compound, symmetry, functional, calculated band gap [eV]
Ni4Fe3Si, I4/mmm, optB86b-vdW, 0.00
IrCe4SeS2, P2/m, v2-sregTM, 0.00